Computed values

1. Pd5TlSb (space group P4/mmm): r²SCAN absorption of a small sphere in water (400 to 700 nm) 19 μm²/μm³, absorption of a small sphere in water (700 to 1350 nm) 3.1 μm²/μm³
2. RhRu3Hf4 (space group Pmmm): r²SCAN field gradient Vzz (Rh) 0.98 ×10²¹ V/m², field gradient's asymmetry (Rh) 0.56
3. Rb2CaSi4O10 (space group P-1): r²SCAN formation energy -2.96 eV per atom
4. Cs2Hg2SnI4 (space group I4/mmm): r²SCAN+rVV10 electrons per atom (filled shells, Sn 5p) 2.0, electrons per atom (filled shells, I 5p) 5.5, band centre from the Fermi level (filled shells, I 5p) -2.57 eV
5. GaIn3Sr (space group I4mm): r²SCAN states at the Fermi level per eV per atom of its element (Sr 4d) 0.14, states at the Fermi level per eV per atom of its element (In 5s) 0.046, states at the Fermi level per eV per atom of its element (In 5p) 0.15, states at the Fermi level per eV per atom of its element (Ga 4s) 0.029, states at the Fermi level per eV per atom of its element (Ga 4p) 0.17
6. CoTi2 (space group Fd-3m): r²SCAN calculated band gap 0.00 eV; vs lab value: band gap = 0 eV (a metal, no gap)
7. GdCo2Si2 (space group I4/mmm): r²SCAN mean interband ε2 from 800 to 2500 nm 35
8. GaFe3C (space group R-3m): r²SCAN wavelength (dip in reflectance) 420 nm, reflectance (dip in reflectance) 40 %
9. LaYSe2 (space group P4/mmm): r²SCAN+rVV10 nearest neighbours (La–Se) 2.96 Å, nearest neighbours (Y–Se) 2.96 Å
10. Cu2Gd2O2SeS (space group P4mm): r²SCAN nearest neighbours (Gd–O) 2.26 Å, nearest neighbours (Cu–S) 2.36 Å, nearest neighbours (Cu–Se) 2.53 Å
11. Sn3AlAg12 (space group P4/mmm): r²SCAN calculated band gap 0.00 eV
12. Cr4Cu3CaO12 (space group Im-3): HSE sizes of the largest moments within atomic spheres (Cr) 2.29 μB
13. PuAg2Rb2Te4 (space group C2/m): r²SCAN+rVV10 band centre from the valence band top (filled shells, Pu 5f) -1.38 eV, electrons per atom (filled shells, Te 5s) 1.7, band centre from the valence band top (filled shells, Te 5s) -10.55 eV, electrons per atom (filled shells, Te 5p) 4.7, band centre from the valence band top (filled shells, Te 5p) -1.98 eV
14. ordered ScTe0.5S0.5 (space group R3m): r²SCAN interband ε2 (3 eV) 7.1, interband ε2 (5 eV) 6.2
15. Ti2Cs3Br9 (space group Cmc2_1): r²SCAN+U+rVV10 electron effective mass 5.10 electron masses
16. CoBa2F6 (space group Cmce): r²SCAN+U site moments (Co) 2.64 μB